Crystal, Space group, System, Functional, Remark, Result
[WO4]2- + C7H6O3 = [WO2(C7H4O3)(OH)2]2- (aqueous), -, "ligand, in any protonation state: salicylate", ωB97M-V/C-PCM//B3LYP-D4 with no outer waters, "not checked against measurements, and ωB97M-V/SMD's mean absolute error on binding constants is 9.3 log units", logarithm of the equilibrium constant (log_10 K) at 25 °C 7.8
monoclinic ZrO2, P21/c, "pair made of nitrogen on the oxygen site and yttrium on the zirconium site, charge +1, spin 1/2, on the O site with 3 Zr at a mean 2.09 Å, about C1 symmetry, nucleus: Y with 6 O at 2.17 to 2.32 Å and 1 N at 3.02 Å, part of the defect, 3.02 Å from the atom with the most spin", DD-PBE0 on HSE06 geometries, the isotropic part lacks core polarization, ⁸⁹Y Fermi contact coupling a_iso 0.07 MHz; anisotropic ⁸⁹Y hyperfine parameter b (A∥ = a + 2b) -0.09 MHz
amorphous In-Ga oxide (In:Ga = 2:1), -, "O atom (bonded to 3 In and 1 Ga; to 2 In and 1 Ga without the defect; 3.39 Å from the defect) at interstitial H (charge -1; as a hydroxyl; nearest metals Ga at 2.4 Å, In at 2.5 Å, In at 2.7 Å, In at 2.9 Å and In at 3.0 Å)", HSE06 on r2SCAN geometries, "such values missed their lab check; a learned potential made the glass; the structure isn't a minimum in HSE06; it may ionize in a larger cell; metals trap two of the electrons, and in HSE06 such forms are almost never as stable as charge +1", oxygen-17 quadrupolar coupling C_Q -4.53 MHz
Si, -, "pair made of substitutional platinum and sodium at an interstitial site, defect charge 0, electron spin 1/2, point symmetry ~C1", r2SCAN on HSE06 geometries, the ground state is unsure, integrated spin density summed over all Na sites 0.01 electrons; integrated spin density summed over all Pt sites 0.20 electrons; integrated spin density summed over all Si sites 0.80 electrons